First-principles data

Formula  Symmetry  Theory  Result
KCaCuH₄ (potassium calcium copper hydride)  P2₁/m  r²SCAN  mean Bader basin volume (K) 23.1 Å³; mean Bader basin volume (Ca) 13.8 Å³; mean Bader basin volume (Cu) 17.0 Å³; mean Bader basin volume (H) 11.9 Å³
C₁₇H₁₄Cl₂O₄  P1̄  r²SCAN+rVV10 shifted to the HSE06 gap  refractive index at long wavelengths 1.73; electronic permittivity 2.99; refractive index at 589 nm 1.76; birefringence at long wavelengths 0.157; birefringence at 589 nm 0.176; Abbe number 29